r²SCAN run on Ga-Zn-O in the amorphous phase (Ga:Zn at. ratio 1:5), Zn atom (bonded to 4 O; 3.59 Å from the defect) at interstitial H (charge -1; as H on metal; nearest metals Zn at 1.7 Å, Zn at 1.7 Å, Zn at 2.2 Å, Zn at 2.8 Å and Zn at 3.4 Å) (remark: not checked against measurements; a learned potential made the glass; usually not the lowest form at this charge; without the cell's charged background, about 0.2 eV higher per unit of positive charge; with the core hole its sign may differ) finished: initial-state Zn 1s core-level shift (CLS) from the mean Zn binding energy in the defect-free film = -0.52 eV, initial-state zinc 1s core-electron binding energy minus that of the same atom without the defect = -0.27 eV
r²SCAN run on In-Zn-O in the amorphous phase (In:Zn at. ratio 1:5), Zn atom (bonded to 5 O; to 4 O without the defect; 3.03 Å from the defect) at interstitial H (charge -1; as a hydroxyl; nearest metals Zn at 2.4 Å, Zn at 2.4 Å, Zn at 2.7 Å, Zn at 2.7 Å and Zn at 3.0 Å) (remark: not checked against measurements; a learned potential made the glass; it may ionize in a larger cell; metals trap two of the electrons, and in HSE06 such forms are almost never as stable as charge +1; includes a lasting rearrangement of the glass; without the cell's charged background, about 0.2 eV higher per unit of positive charge; with the core hole its sign may differ) finished: initial-state Zn 1s core-level shift (CLS) from the mean Zn binding energy in the defect-free film = 0.11 eV, initial-state zinc 1s core-electron binding energy minus that of the same atom without the defect = 0.00 eV
r²SCAN run on amorphous In-Zn oxide (In:Zn = 1:1), Zn atom (neighbours O at 1.92, 1.96 and 1.97 Å; H at 1.73 Å; nearest metal Zn at 2.86 Å; 1.73 Å from the defect) at interstitial H (charge -1; as H on metal; nearest metals Zn at 1.7 Å, In at 1.9 Å, Zn at 2.9 Å, Zn at 3.3 Å and Zn at 3.4 Å) (remark: not checked against measurements; a learned potential made the glass; usually not the lowest form at this charge; includes a lasting rearrangement of the glass; without the cell's charged background, about 0.2 eV higher per unit of positive charge; with the core hole its sign may differ) finished: initial-state Zn 1s core-level shift (CLS) from the mean Zn binding energy in the defect-free film = 0.50 eV, initial-state zinc 1s core-electron binding energy minus that of the same atom without the defect = 0.73 eV
r²SCAN run on amorphous In-Ga-Zn-O (In:Ga:Zn = 5:1:6), Zn atom (bonded to 3 O; to 4 O without the defect; 2.00 Å from the defect) at an O vacancy holding one H (charge -1; as H on metal; the missing O was bonded to 2 In and 2 Zn; nearest metals Zn at 2.0 Å, In at 2.0 Å, Zn at 2.2 Å, In at 2.4 Å and Zn at 3.1 Å) (remark: not checked against measurements; a learned potential made the glass; it may ionize in a larger cell; metals trap two of the electrons, and in HSE06 such forms are almost never as stable as charge +1; without the cell's charged background, about 0.2 eV higher per unit of positive charge; with the core hole its sign may differ) finished: initial-state Zn 1s core-level shift (CLS) from the mean Zn binding energy in the defect-free film = 0.32 eV, initial-state zinc 1s core-electron binding energy minus that of the same atom without the defect = 0.38 eV